Within optB88-vdW//rev-vdW-DF2, the cleavage of NH3* into NH2* and H* on the (0001) face of ruthenium predosed with 1.9 Me-amd per square nanometre (1.59 nm² cell, Me-amd: N,N'-dimethylacetamidinate) (remark: the same calculation in rev-vdW-DF2 missed its lab check on clean surfaces' barriers) is found to have an activation energy from the adsorbed reactant of 1.21 eV and a reverse reaction barrier with respect to separately adsorbed products of 1.42 eV.
the reaction Zr(CH3)* → Zr(CH2)* + H* on Al-terminated D023-ZrAl3(110) was studied in rev-vdW-DF2 (remark: this method missed its lab check; the barrier may be too low, as DFT didn't follow the whole path), where its activation energy from the adsorbed reactant equals 0.83 eV.
the NiSi(010) surface step CH3C(CH2)N(ad) → CH3C(CH)N(ad) + H(ad) (Ni/Si-terminated, cell edges b < a < c) was studied in r2SCAN+rVV10//rev-vdW-DF2 (remark: the same calculation in rev-vdW-DF2 missed its lab check), where its activation energy from the adsorbed reactant equals 1.27 eV.
Within optB88-vdW//rev-vdW-DF2, the decomposition of surface-bound CH2NCH to surface-bound CH2 and HCN on aluminum-terminated Ni2Al3(10-11) (remark: the same calculation in rev-vdW-DF2 missed its lab check) is found to have an activation energy from the adsorbed reactant of 0.96 eV.
Within RPBE//rev-vdW-DF2, the reaction SiCl2OCH3* → CH3O* + SiCl2* on Si-terminated HfSi(210) (axes b < c < a) is found to have an activation energy from the adsorbed reactant of 0.52 eV.
the reaction Mo((CH3)3CN)2(N(CH3)2)2* → Mo((CH3)3CN)2(CH3NCH2)(N(CH3)2)* + H* on Mo(321) precovered with 5.4 CO per nm² (1.67 nm² cell) was studied in RPBE//rev-vdW-DF2 (remark: the barrier may be far too high, as the path may not begin at the reactant's lowest pose; the reactant is unbound in this method, so this means little), where its activation energy from the adsorbed reactant equals 1.24 eV.
Within rev-vdW-DF2, the reaction Hf(N(CH3)2)3(NH3)* → Hf(HN(CH3)2)(N(CH3)2)2(NH2)* on Hf/N-terminated HfN(100) (remark: this method missed its lab check) is found to have an activation energy from the adsorbed reactant of 0.87 eV.
Within RPBE//rev-vdW-DF2, the conversion of adsorbed Rh(acac)3 into adsorbed Rh(acac)2 plus adsorbed acac on Rh(211) covered beforehand with 0.6 CH3 per nm² (1.78 nm² cell, acac: acetylacetonate) (remark: DFT didn't follow the whole path) is found to have an activation energy from the adsorbed reactant of 1.53 eV.
the reaction SiF2I2* → SiF2I* + I* on Si-terminated hexagonal MoSi2(10-11) was studied in optB88-vdW//rev-vdW-DF2 (remark: the same calculation in rev-vdW-DF2 missed its lab check), where its activation energy from the adsorbed reactant equals 0.42 eV and its TS energy vs. gas-phase reactant equals -0.25 eV.
Within r2SCAN+rVV10//rev-vdW-DF2, the reaction Ti(CH3)Cl3* → Ti(CH2)Cl3* + H* on Al-terminated γ-TiAl(110) precovered with 8.8 H per nm² (surface cell area 1.37 nm²) (remark: the same calculation in rev-vdW-DF2 missed its lab check on clean surfaces' barriers; the energy of spin polarization is rev-vdW-DF2's; the slab's lower magnetic state isn't used) is found to have an activation energy from the adsorbed reactant of 1.35 eV.
H loss from adsorbed SiH3N(CH3)2 to give SiH2N(CH3)2* and H* on the Co/Si termination of CoSi(100) after preadsorption of 3.4 CO/nm² (surface cell area 1.17 nm²) was studied in RPBE//rev-vdW-DF2 (remark: an adsorbed state may be short-lived; it may split as it lands), where its activation energy from the adsorbed reactant equals 0.13 eV.
CH2C(CH)CH2* → CH2C(C)CH2* + H* on the Al-terminated NiAl(100) surface was studied in RPBE//rev-vdW-DF2 (remark: an H atom lies under the surface at this top, so a lower path may exist; a much lower path may exist), where its activation energy from the adsorbed reactant equals 1.87 eV.
Within r2SCAN+rVV10//rev-vdW-DF2, the bond-breaking step Ir(CH2CHCH2)3* → Ir(CH2CHCH2)2(CH2CHCH)* + H* on oxygen-precovered iridium (111), 7.4 O nm⁻² (surface cell area 1.61 nm²) (remark: the same calculation in rev-vdW-DF2 missed its lab check on clean surfaces' barriers; the barrier may be too low, as DFT didn't follow the whole path) is found to have an activation energy from the adsorbed reactant of 0.87 eV.
Within rev-vdW-DF2, the reaction Ti(CH3)2Cp2* → Ti(CH2)(CH3)Cp2* + H* on Si-terminated C54-TiSi2(111) precovered with 8.8 Si per nm² (surface cell area 1.82 nm²) (remark: this method missed its lab check on clean surfaces' barriers; a pose with a barely broken bond is lower; an adsorbed state may be short-lived; the search may have missed a lower arrangement of the layer; only an estimate, as no saddle converged) is found to have an activation energy from the adsorbed reactant of 0.60 eV.
Al(CH3)Cl2* dissociation to Al(CH3)Cl* and Cl* on the Al/Co-terminated CoAl(110) surface at a preadsorbed Al coverage of 13.2 nm⁻² (surface cell area 0.91 nm²) was studied in RPBE//rev-vdW-DF2 (remark: a bond is so stretched that an adsorbate may be little more than its pieces; the saddle has no imaginary mode on a rigid slab; a reactant or product has no intact minimum; further bonds break past the saddle), where its activation energy from the adsorbed reactant equals 0.12 eV.
Within RPBE//rev-vdW-DF2, the reaction CHCOH* → CHCO* + H* on Al/Ru-terminated RuAl(110) is found to have an activation energy from the adsorbed reactant of 0.92 eV and a TS energy vs. gas-phase reactant of -1.65 eV.
Within optB88-vdW//rev-vdW-DF2, the dissociation of adsorbed HCHO into adsorbed HCO and adsorbed H on the Si-terminated (021) surface of ZrSi2 (c < a < b setting) (remark: the same calculation in rev-vdW-DF2 missed its lab check) is found to have an activation energy from the adsorbed reactant of 1.19 eV and a TS energy vs. gas-phase reactant of -0.73 eV.
the reaction Si3H8* → SiH3SiHSiH3* + H* on Si-terminated Mo3Si(110) precovered with 14.8 F per nm² (1.35 nm² cell) was studied in rev-vdW-DF2 (remark: this method missed its lab check on clean surfaces' barriers; the surface itself rearranges; the layer rearranges into a lower form than its reference; it may split as it lands; counts from the reactant's rearranged layer; may include a further rebuilding of the surface), where its activation energy from the adsorbed reactant equals 1.04 eV.
Within RPBE//rev-vdW-DF2, the reaction Cu(P(CH3)3)(Cp)* → Cu(P(CH3)3)* + (Cp)* on Al-terminated θ-CuAl2(001) precovered with 15.9 Al per nm² (1.83 nm² cell) (remark: an adsorbed state may be short-lived; the saddle has no imaginary mode on a rigid slab; the saddle is mainly another motion than the bond's breaking) is found to have an activation energy from the adsorbed reactant of 0.15 eV.
Within optB88-vdW//rev-vdW-DF2, the dissociation RhCl(CO)2* → RhCl(CO)* + CO* on the Si-terminated RhSi(011) surface (MnP structure, axis setting b < a < c) precovered with 12.6 Si atoms per nm² (surface cell area 1.58 nm²) (remark: the same calculation in rev-vdW-DF2 missed its lab check on clean surfaces' barriers; the surface itself rearranges; an adsorbed state may be short-lived; it may split as it lands; the search may have missed a lower arrangement of the layer; only an estimate, as no saddle converged) is found to have an activation energy from the adsorbed reactant of 1.00 eV.
the bond-breaking step CCHCHCC* → CHCHC* + C2* on η2-CuAl(001) (b < c < a) terminated in Al/Cu was studied in rev-vdW-DF2 (remark: this method missed its lab check), where its activation energy from the adsorbed reactant equals 1.68 eV.
*SiH2 → *SiH + *H on the Si/Ti-terminated Ti5Si3(0001) facet was studied in optB88-vdW//rev-vdW-DF2 (remark: the same calculation in rev-vdW-DF2 missed its lab check; the program warned about an electronic state; the barrier may be too low, as DFT didn't follow the whole path), where its activation energy from the adsorbed reactant equals 0.41 eV.
the reaction WCl5* → WCl4* + Cl* on Si-terminated tetragonal WSi2(112) precovered with 5.6 I per nm² (1.24 nm² cell) was studied in optB88-vdW//rev-vdW-DF2 (remark: the same calculation in rev-vdW-DF2 missed its lab check on clean surfaces' barriers; the surface itself rearranges; the layer rearranges into a higher form than its reference, and a lower one may exist; the layer has a lower arrangement that the search missed; may include a further rebuilding of the surface), where its activation energy from the adsorbed reactant equals 0.26 eV.
the surface reaction CH4* → CH3* + H* on RhAl (110), Al/Rh-terminated, carrying 7.9 CH3 per nm² beforehand (surface cell area 1.01 nm²) was studied in r2SCAN+rVV10//rev-vdW-DF2 (remark: the same calculation in rev-vdW-DF2 missed its lab check on clean surfaces' barriers), where its activation energy from the adsorbed reactant equals 1.76 eV, its reverse reaction barrier with respect to separately adsorbed products equals 0.78 eV, its TS energy vs. gas-phase reactant equals 1.62 eV and its ΔETS relative to the clean surface (gas-phase reference for both) equals 1.00 eV.